Computed values

Q: What does r²SCAN molecular dynamics give for the recoil ejection of HCl from the surface of amorphous SiO2 bearing free OH, reconstructed and then loaded with 2.8 HCl per square nanometre (non-covalently held HCl, kicked as one body along the outward surface normal, Cl depth 1.35 Å from the topmost atom, 1.45 nm² cell, 0 K) (remark: not checked against measurements; a learned potential made the glass)?
A: The estimated residual outward kinetic energy of HCl after escape, for a recoil energy of 0.7143 eV is 0.04 eV, the estimated residual outward kinetic energy of HCl after escape, for a recoil energy of 0.7788 eV is 0.13 eV and the estimated residual outward kinetic energy of HCl after escape, for a recoil energy of 1.298 eV is 0.68 eV.